DFT results

According to r2SCAN meta-GGA, Hf₂Pb (Cmcm, orthorhombic) (lattice fixed to that of Ti₂Pb) has a lowest zone-center optical phonon frequency (negative if imaginary) of 77.42 cm^-1.
According to r²SCAN+D3(BJ), GeSbSe₃ (R3̄, rhombohedral) (lattice fixed to that of SiSbSe₃) has a lowest zone-center optical phonon frequency (negative if imaginary) of 31.49 cm^-1.
At the MACE-MPA-0 (machine-learned potential) level, SrGaB2O6 (R-3) shows a lowest zone-center optical phonon frequency (negative if imaginary) of 100.3 cm^-1.
At the r2SCAN meta-GGA level, CdSnZn₂Te₄ (C2/m, monoclinic) (+3% biaxial (010) strain at constant perpendicular cell length) shows a lowest zone-center optical phonon frequency (negative if imaginary) of -60.04 cm^-1.
At the r²SCAN+D3(BJ) level, tetradymite-type Bi2Te2Se (R-3m) (+3.6% shear strain between [11-20] and [1-100]) shows a lowest zone-center optical phonon frequency (negative if imaginary) of 35.44 cm^-1.
At the rVV10 level, HfS₂ (P6₃mc, hexagonal) shows a lowest zone-center optical phonon frequency (negative if imaginary) of 18.71 cm^-1.
At the HSE06 hybrid DFT level, BaMgAlSn₂ (I4̄m2, tetragonal) (shear strain of +0.75% between the [001] and [100] directions) shows a lowest zone-center optical phonon frequency (negative if imaginary) of 41.57 cm^-1.
At the r2SCAN meta-GGA level, beta-MoB (biaxially strained by +1.6% in the (001) plane) shows a lowest zone-center optical phonon frequency (negative if imaginary) of 176.7 cm^-1.